Calculated properties

Compound, Space group, System, Functional, Result, experiment
Ga4Mn2Sc, "I4/mmm, No. 139", -, DFT (PBEsol), density of electronic states g(E) within roughly 0.2 eV on either side of the Fermi level 0.528 states/eV per atom; spin polarization ratio near the Fermi energy 14.77 %; G_H 67.36 GPa; VRH Young's modulus 169.8 GPa; second-order elastic constant C11 209.6 GPa; second-order elastic constant C12 99.66 GPa, -
PdIn, Pm-3m, -1.5% biaxial strain in the (111) plane, WC, calculated E_gap 0.0 eV, "unstrained PdIn (B2, Pm-3m): band gap = 0 eV (a metal, no gap)"
Zn2Cu9Fe, "P4/mmm, No. 123", -, PET-OMat-S (machine-learned potential), bulk modulus B 131 GPa, -
SnCd3Ag2, "C2/m, No. 12", in the unit cell of Ag2In3Sn, optB88-vdW, density of electronic states g(E) within roughly 0.2 eV on either side of the Fermi level 0.361 states/eV per atom, -